Simulation summary

DFT-PBE gives ruthenium in #225 (at 4 GPa) a N(E) within ~0.2 eV of E_F of 1.093 states/eV per atom, an enthalpy relative to hcp of 120.5 meV per atom, a Voigt–Reuss–Hill shear modulus of 193.0 GPa and a Hill Young's modulus E_H of 484.6 GPa. Experimentally, Ru (hcp, P63/mmc) at ambient pressure has a shear modulus of 173 GPa and a Young's modulus of 414 GPa (293 K, static). DFT-r2SCAN gives Nb3ZrCN3 in #6 a N(E) within ~0.2 eV of E_F of 0.367 states/eV per atom. DFT-PBEsol gives CsCl-type SiRu in #221 (on the lattice of AlRu) (remark: doubtful) a N(E) within ~0.2 eV of E_F of 0.124 states/eV per atom. DFT-r2SCAN gives HfTiGe2Si2 in #22 (+2.4% biaxial strain in the (001) plane) a N(E) within ~0.2 eV of E_F of 0.326 states/eV per atom, an E_strained − E_unstrained of 13.10 meV per atom and an average in-plane normal stress (+ tensile, − compressive) of 5.202 GPa.